Sc$_{4}$Ru$_{3}$Ir (Im$\bar{3}$m); revTPSS; density of states within about 0.4 eV of the Fermi energy: 0.740 states/eV per atom
ScAu (P4/nmm); r2SCAN-L; density of states within about 0.4 eV of the Fermi energy: 0.950 states/eV per atom
Pt$_{3}$Ga (Fmmm); HSE06; density of states within about 0.4 eV of the Fermi energy: 0.627 states/eV per atom; ω$_{max}$(Γ) of the simulation cell: 190.5 cm^-1
V2Ru2CoPt3 (Fmmm); r2SCAN; density of states within about 0.4 eV of the Fermi energy: 0.861 states/eV per atom; ω$_{max}$(Γ) of the simulation cell: 257.3 cm^-1
L12 Pt$_{3}$Sn (Pm$\bar{3}$m); revTPSS; density of states within about 0.4 eV of the Fermi energy: 0.340 states/eV per atom
BaSr$_{2}$LaO$_{4}$ (Cm); PBEsol; density of states within about 0.4 eV of the Fermi energy: 0.215 states/eV per atom; Voigt–Reuss–Hill shear modulus: 54.06 GPa; Young's modulus (Voigt–Reuss–Hill average): 136.7 GPa; ω$_{max}$(Γ) of the simulation cell: 370.1 cm^-1; E$_{mix}$ (ref. Ba$_{3}$LaO$_{4}$ and Sr$_{3}$LaO$_{4}$, both C2/m): 1.833 meV/atom; Poisson's ratio (Voigt–Reuss–Hill average): 0.264
TaNb$_{3}$AsP$_{3}$ (Cm); r2SCAN; density of states within about 0.4 eV of the Fermi energy: 0.215 states/eV per atom; ω$_{max}$(Γ) of the simulation cell: 394.5 cm^-1; E$_{mix}$ (ref. Nb$_{4}$AsP$_{3}$ and Ta$_{4}$AsP$_{3}$, both Cm): -0.222 meV/atom
TaTiCo (Ima2); r2SCAN+SOC; density of states within about 0.4 eV of the Fermi energy: 1.111 states/eV per atom; E$_{mix}$ (ref. Ta$_{2}$Co and Ti$_{2}$Co, both I4/mcm): 21.93 meV/atom